| Compound | Case | Functional | Remark | Result |
|---|---|---|---|---|
| Cl-covered Si(001)-2×1 | band of the antisymmetric Si-Cl stretch of Cl bonded to Si (2 modes per cell) at the reacting site after the step SiCl2(g) + Cl* → SiCl3* (at a surface Si atom), 2.4 nm² cell | PBEsol | not checked against measurements; the product may have lower forms; rough, from few k-points | IR intensity per cell summed over both in-plane directions 220 km/mol |
| Q³ α-cristobalite SiO2(101) surface (4.9 SiOH nm⁻²) | band of the symmetric C-H stretch of CH3 bonded to C (mixed with the symmetric C-H stretch of CH2 bonded to two C; one mode per cell) at the reacting site after the step O-H* + Si(nPr)Cl3 → O-Si(nPr)Cl2* + HCl, 1.6 nm² cell | rev-vdW-DF2 | not checked against measurements; the product may have lower forms | IR intensity per cell with the field normal to the surface 1.0 km/mol |